CH3C(O)2N adsorbate on Cu(111) | optB88-vdW//rev-vdW-DF2 (remark: the same calculation in rev-vdW-DF2 missed its lab check; some starts fell apart, so it may be short-lived) | formation energy relative to CH4(g), NH3(g), H2O(g) and H2(g) 4.52 eV
gas-phase reaction GeCl3(Me-amd) → GeCl2(Me-amd) + Cl, Me-amd: N,N'-dimethylacetamidinato | PBE0-D3(BJ) | bond dissociation enthalpy, ΔH_298 361.0 kJ/mol | ΔS(298 K, 1 bar) for the reaction 154 J/(mol K)
amorphous InGaO_x (In/Ga = 1/5), O atom (bonded to 3 Ga; 3.14 Å from the defect) at an O vacancy holding one H (charge -1; as H on metal; the missing O was bonded to 3 Ga; nearest metals Ga at 2.1 Å, Ga at 2.2 Å, Ga at 2.3 Å, Ga at 3.1 Å and Ga at 3.7 Å) | DFT-r2SCAN (remark: not checked against measurements; a learned potential made the glass; metals trap two of the electrons, and in HSE06 such forms are almost never as stable as charge +1; includes a lasting rearrangement of the glass; without the cell's charged background, about 0.2 eV higher per unit of positive charge; with the core hole its sign may differ) | O 1s binding energy shift without final-state effects, relative to the O average in the defect-free film -0.14 eV | initial-state O 1s core-level binding energy shift relative to the same atom in the defect-free structure -0.13 eV
gas-phase dissociative electron attachment e⁻ + TaCl4(NEt2) → TaCl4⁻ + NEt2 | r²SCAN-D4//ωB97X-D3(BJ) (remark: not checked against measurements; a ground state's spin is unsure) | 0 K thermochemical threshold energy 1.48 eV